Q: What does HSE06 give for monoclinic (P21/c) ZrO2 with N on 1.56% of the anion sites and H on 1.56% of the anion sites (stress-free, Zr32O62NH cell) (remark: not checked against measurements)?
A: The mean optical permittivity is 4.57.

Task: estimate the PBEsol result for monoclinic P21/c HfO2 co-doped with Y (12.5%) and Mo (6.25%) on the cation sublattice (stress-free, one quasi-random Hf26Y4Mo2O64 cell) (remark: not checked against measurements).
Answer: mean optical permittivity 5.20

Task: estimate the r²SCAN+rVV10 result for tetragonal (P42/nmc) Hf0.5Zr0.5O2 with Pr on 6.25% of the cation sites and compensating vacancies on 1.56% of the O sites (stress-free, one quasi-random Hf15Zr15Pr2O63 cell) (remark: not checked against measurements; the tetragonal cell is distorted, and is tetragonal only on average).
Answer: mean optical permittivity 4.88

Q: What does r²SCAN+rVV10 give for m-Hf0.5Zr0.5O2 (space group P21/c) with substitutional Ga at 3.12% and Sc at 3.12% of cation sites plus charge-compensating vacancies at 1.56% of O sites (stress-free, one quasi-random Hf15Zr15GaScO63 cell) (remark: not checked against measurements)?
A: The mean optical permittivity is 4.69.

Q: What does HSE06 give for the polar orthorhombic Pca2_1 phase of HfO2 with 12.5% of its cations replaced by La plane by plane in adjacent planes normal to its a axis and 3.12% of its O sites vacant for charge compensation (stress-free, Hf28La4O62 cell) (remark: not checked against measurements)?
A: The mean optical permittivity is 4.35.

Q: What does r²SCAN+rVV10 give for tetragonal (P42/nmc) ZrO2 with S on 1.56% of the anion sites (stress-free, Zr32O63S cell) (remark: not checked against measurements; the tetragonal cell is distorted, and is tetragonal only on average)?
A: The mean optical permittivity is 5.15.

Q: What does PBEsol give for the P21/c monoclinic phase of Hf0.25Zr0.75O2 with Ca dopants at 6.25% of cation sites and charge-neutralizing O vacancies at 3.12% of sites (stress-free, one quasi-random Zr23Hf7Ca2O62 cell) (remark: not checked against measurements)?
A: The mean optical permittivity is 5.07.

Q: What does HSE06 give for Ti-doped t-Hf0.25Zr0.75O2 (P42/nmc, 6.25% Ti on cation sites) (stress-free, one quasi-random Zr23Hf7Ti2O64 cell) (remark: not checked against measurements; the cell is held, and may deform if free)?
A: The mean optical permittivity is 4.70.

Task: estimate the r²SCAN+rVV10 result for tetragonal Hf0.5Zr0.5O2 in P42/nmc with Al at 3.12% and Gd at 3.12% of the cation sites and O vacancies at 1.56% of the O sites for charge neutrality (stress-free, one quasi-random Hf15Zr15AlGdO63 cell) (remark: not checked against measurements).
Answer: mean optical permittivity 4.83

Q: What does PBEsol give for polar orthorhombic (Pca21) Hf0.5Zr0.5O2 with C on 3.12% of the anion sites and compensating vacancies on 3.12% of the O sites (stress-free, one quasi-random Hf16Zr16C2O60 cell) (remark: not checked against measurements)?
A: The mean optical permittivity is 5.62.

Task: estimate the r2SCAN result for the tetragonal P42/nmc phase of HfO2 with Mg on 3.12% of the cation sublattice, 1.56% of O sites vacant for charge compensation and a further 3.12% vacant without compensation (stress-free, one quasi-random Hf31MgO61 cell) (remark: not checked against measurements; the tetragonal cell is distorted, and is tetragonal only on average; the cell is held, and may deform if free; the atoms moved further after the cell was relaxed, which leaves some stress).
Answer: mean optical permittivity 4.95

Task: estimate the HSE06 result for tetragonal (P42/nmc) ZrO2 with Al on 6.25% of the cation sites and H on 3.12% of the anion sites (stress-free, one quasi-random Zr30Al2O62H2 cell) (remark: not checked against measurements; the tetragonal cell is distorted, and is tetragonal only on average).
Answer: mean optical permittivity 4.62

Task: estimate the PBEsol result for P42/nmc-phase Hf0.25Zr0.75O2 whose cation sites are 6.25% Al and whose O sites are 1.56% vacant, the vacancies compensating the dopant (stress-free, one quasi-random Zr23Hf7Al2O63 cell) (remark: not checked against measurements; the cell is held, and may deform if free).
Answer: mean optical permittivity 5.34

Q: What does r²SCAN+rVV10 give for monoclinic P21/c HfO2 co-doped with Sr (6.25%) and Mo (6.25%) on the cation sublattice (stress-free, one quasi-random Hf28Sr2Mo2O64 cell) (remark: not checked against measurements)?
A: The mean optical permittivity is 4.82.

Task: estimate the LDA result for Mg,W-codoped polar orthorhombic HfO2 (Pca2₁) with 3.12% Mg and 3.12% W on the cation sites (stress-free, one quasi-random Hf30MgWO64 cell) (remark: not checked against measurements).
Answer: mean optical permittivity 5.22

Q: What does PBEsol give for monoclinic (P21/c) HfO2 with Eu on 18.8% of the cation sites and compensating vacancies on 4.69% of the O sites (stress-free, one quasi-random Hf26Eu6O61 cell) (remark: not checked against measurements)?
A: The mean optical permittivity is 4.79.

Task: estimate the HSE06 result for P42/nmc-phase Hf0.5Zr0.5O2 whose cation sites are 6.25% Li and whose O sites are 4.69% vacant, the vacancies compensating the dopant (stress-free, one quasi-random Hf15Zr15Li2O61 cell) (remark: not checked against measurements; the tetragonal cell is distorted, and is tetragonal only on average; the cell is held, and may deform if free; nearer to cubic than to tetragonal).
Answer: mean optical permittivity 4.41

Q: What does HSE06 give for polar orthorhombic (Pca21) Hf0.5Zr0.5O2 with Gd on 12.5% of the cation sites, Si on 6.25% of the cation sites and compensating vacancies on 3.12% of the O sites (stress-free, one quasi-random Hf13Zr13Gd4Si2O62 cell) (remark: not checked against measurements; the polar phase is strongly distorted; a more distorted form of the stress-free polar phase is lower)?
A: The mean optical permittivity is 4.33.

Q: What does HSE06 give for the polar Pca2₁ phase of Hf0.5Zr0.5O2 with 6.25 cat.% Al and H on 3.12% of anion sites (stress-free, one quasi-random Hf15Zr15Al2O62H2 cell) (remark: not checked against measurements)?
A: The mean optical permittivity is 4.50.

Q: What does r2SCAN give for monoclinic P21/c HfO2 co-doped with Mg (3.12%) and Mo (3.12%) on the cation sublattice (stress-free, one quasi-random Hf30MgMoO64 cell) (remark: not checked against measurements)?
A: The mean optical permittivity is 4.65.

Q: What does PBEsol give for Ca,Mo-codoped polar orthorhombic HfO2 (Pca2₁) with 3.12% Ca and 3.12% Mo on the cation sites (stress-free, one quasi-random Hf30CaMoO64 cell) (remark: not checked against measurements)?
A: The mean optical permittivity is 5.28.

Q: What does r²SCAN+rVV10 give for monoclinic P21/c Hf0.5Zr0.5O2 co-doped with Mg (6.25%) and Nb (12.5%) on the cation sublattice (stress-free, one quasi-random Hf13Zr13Nb4Mg2O64 cell) (remark: not checked against measurements)?
A: The mean optical permittivity is 4.85.

Task: estimate the PBEsol result for P42/nmc HfO2 with Se replacing 3.12% of the anions (stress-free, Hf32O62Se2 cell) (remark: not checked against measurements; the tetragonal cell is distorted, and is tetragonal only on average).
Answer: mean optical permittivity 5.34

Task: estimate the HSE06 result for monoclinic (P21/c) HfO2 with Ba on 6.25% of the cation sites and W on 6.25% of the cation sites (stress-free, one quasi-random Hf28Ba2W2O64 cell) (remark: not checked against measurements).
Answer: mean optical permittivity 4.29